Calculated properties

* CaRuSi2 (P4/mmm): SOGGA11 calculated energy gap 0.00 eV
* SnSi3 (Cmcm), -1% biaxial strain in the (001) plane: DFT-r2SCAN average volume per atom 23.1 A^3/atom
* Y3InO (Pm-3m): BEEF-vdW average volume per atom 22.1 A^3/atom
* LuInB2O6 (R-3, no. 148): DFT-r2SCAN ΔHf -2.83 eV atom⁻¹
* TaNbPt2Pd8 (C2/m, no. 12), under uniaxial strain of +4.5% in the [100] direction, other dimensions fixed: DFT-HSE06 calculated energy gap 0.00 eV
* LaLu3Se4F4 (Imm2, no. 44): DFT-HSE06 calculated density 6.496 g/cm³, mean NN distance 2.457 Å, lattice constant a 5.603 Å, cell length b 8.218 Å, c 11.72 Å, mean nearest-neighbour (NN) distance of lutetium for a coordination number of 3 2.276 Å
* PbGe2Si5 (Cm, no. 8), in the Sn2PbSi5 lattice: DFT-r2SCAN calculated energy gap 0.00 eV
* Cs4AuHCl2 (P2/m, no. 10): DFT-PBEsol Debye temperature from elastic wave velocities 115.6 K
* Si3GeTe4I4 (P1, no. 1), (010) plane strained biaxially by -0.75%: r2SCAN+D3(BJ) strain energy per atom 0.358 meV atom⁻¹, average in-plane normal stress (+ tensile, − compressive) -0.207 GPa
* ZrO2 (P42/nmc), +4.5% shear strain between [100] and [001]: DFT-HSE06 calculated Eg (direct) 5.827 eV; vs measured: ZrO2 (tetragonal, P42/nmc): smallest direct gap 5.87 eV (film, nanostructure, 5 nm layers in Al2O3 nanolaminate, Al2O3 absorption subtracted, optical transmission and reflection)
* CdZn3Se2Te2 (R3m), +1.5% uniaxial strain along [11-20]: r2SCAN+D3(BJ) average volume per atom 26.8 A^3/atom
* Bi4SSeTe4 (Cm, no. 8): SevenNet-0+D3(BJ) (machine-learned potential) B0 40 GPa